Q: What does ωB97M-V//r2SCAN+rVV10 give for the reaction Zr* + 4 F* + 2 HCOOH(g) → Zr vacancy + ZrF2(HCOO)2(g) + 2 HF(g) at a top Zr atom (originally bonded to 6 F) on β-ZrF₄ (1̄11) surface (lateral cell area of 1.80 nm²) (remark: r2SCAN+rVV10 missed its lab check on which materials etch)?
A: The energy change of the overall reaction per etched atom is 3.08 eV.

Task: estimate the r2SCAN+rVV10 result for an Sr_Hf + V_O complex at the (010)-plane 180° domain wall in Pca2₁ orthorhombic HfO₂ (Pbca-type wall reversing the tetragonal pattern but keeping polar-layer registry, q = 0 complex involving a 3-coordinate O site, at (0, 0, 0) and (0.25, -0.25, 0.25) in the paraelectric parent cell, one per 53 Å² of wall).
Answer: shortest bond length of Sr at its most favourable position at the domain wall 2.24 angstrom, Bader partial charge of the strontium atom at its most favorable site at the domain wall 1.57 e, shortest bond distance around Sr in the more stable domain 2.23 angstrom and Bader atomic charge of Sr in the domain where it is most stable 1.57 e

Q: What does LC-ωPBE-D3(BJ)/SMD//B3LYP-D4 with no outer waters give for the aqueous conversion of [InCl3(H2O)3] (distorted octahedral, singlet) to [InCl3(H2O)] (tetrahedral, singlet) (atom balance closed with H2O(liq)) (remark: not checked against measurements)?
A: The standard Gibbs free energy change at 25 °C is 4.3 kJ mol⁻¹.

Task: estimate the optB88-vdW//r2SCAN+rVV10 result for tricarbonyl(trimethylenemethane)ruthenium adsorbed on a full inhibitor layer of bis(dimethylamino)dimethylsilane (bound by SiMe2(NMe2)2 + H* → SiC4H12N* + C2H7N; 1.7 per nm²) on amorphous HfO₂ film surface with an areal OH density of 6.7/nm² (lateral cell area: 1.19 nm²) (remark: not checked against measurements; one patch of a glass that a learned potential made).
Answer: molecular ΔE_ads (negative for binding) -0.70 eV

Q: What does PBE0-D3(BJ)/SMD//B3LYP-D4 give for aqueous-phase oxidative attack of H₂O₂ on the Ge–Ge bond of a GeH₂(OH)-GeH₃ cluster representing germanium (+3 explicit H2O, 1 M etchant, 1-step oxidation, alternative to the lowest route found) (remark: this method missed its lab check; ωB97M-V's barriers for Ge and SiGe are far above those from measured etch rates)?
A: The Gibbs energy of activation at 25 °C taken as the largest increase from the reactants or any preceding minimum is 143.7 kJ mol⁻¹.

Q: What does LDA give for GaN (wurtzite), Zn content 25% and Si content 25% of cation sites (stress-free, Ga₂₄Zn₁₂Si₁₂N₄₈ SQS supercell, one configuration, monodomain) (remark: the same calculation in r2SCAN+rVV10 missed its lab check)?
A: The d33 piezoelectric coefficient is 2.8 pm/V, the d31 piezoelectric coefficient is -1.5 pm/V, the d15 piezoelectric coefficient is -3.3 pm/V and the effective piezoelectric coefficient d33,f of a clamped film along c is 2.06 pm/V.

Task: estimate the HSE06 on r2SCAN geometries result for a Zn atom (bonded to 4 O; 3.52 Å from the defect) at interstitial H (charge -1; as H on metal; nearest metals Ga at 1.6 Å, Ga at 2.0 Å, Zn at 2.6 Å, Zn at 3.1 Å and In at 3.3 Å) in non-crystalline In–Ga–Zn oxide with [In]:[Ga]:[Zn] = 2:1:3 (remark: such values missed their lab check; a learned potential made the glass; usually not the lowest form at this charge).
Answer: ⁶⁷Zn quadrupole coupling C_Q (eQV_zz/h) -23.9 MHz

Q: What does ωB97M(2) with measured sublimation enthalpies give for the reaction MoI4(g) + SiH4(g) → Mo(s) + SiI4(g) + 2 H2(g) (remark: the same calculation in ωB97M-V missed its lab check)?
A: The 298 K reaction enthalpy is -2.22 eV.

Q: What does r2SCAN give for AlN:Mg,O (rock salt, Mg cation fraction 8.33%, O anion fraction 8.33%) (zero external stress, random alloy modelled by one Al₄₄Mg₄N₄₄O₄ SQS) (remark: the same calculation in HSE06 missed its lab check)?
A: The computed energy gap (counting any defect levels) is 5.36 eV.

Task: estimate the PBE0-D3(BJ)//ωB97X-D3(BJ) result for the gas-phase dissociation P(tBu) → P + tBu (remark: not checked against measurements).
Answer: bond dissociation energy at 0 K 2.39 eV

Q: What does r2SCAN give for a defect pair of H in an interstitial position and a C-for-O substitution in α-quartz SiO₂ (M_tot = 1 μ_B at q = 0, M_tot = 0 μ_B at q = -1) (remark: from an extrapolated curve; such barriers missed their lab check, and real ones can be far lower)?
A: The classical hole capture barrier at charge -1 from the configuration coordinate diagram is 2.41 eV.

Task: estimate the PBEsol ΔSCF on r2SCAN+rVV10 geometries result for an O atom (bonded to C and Hf; one of 4 alike) of intact adsorbed Hf(OiPr)4 on hydroxylated α-Al₂O₃(0001) surface with 15.3 bridging OH groups per nm² (θ = 0.73 nm⁻²) (remark: its lab check passed, but had no case like this).
Answer: oxygen 1s ionisation energy referred to the adsorbate-free surface's vacuum level after calibration against a single measured line 535.80 eV and O 1s CLS relative to the substrate component 1.46 eV